Computed values

Q: What does HISS give for a Ge dangling bond backed by two Si and one Ge near the interface of SiO2 on relaxed Si0.5Ge0.5(001) (depth in Si0.5Ge0.5 = 1.4 Å, relative to interface 1) (remark: one site in one model; the same calculation in HSE06 failed its lab check on Si and SiC)?
A: The +1/0 trap level above the Si0.5Ge0.5 valence band edge is 0.14 eV and the 0/-1 trap level above the Si0.5Ge0.5 valence band edge is 0.89 eV.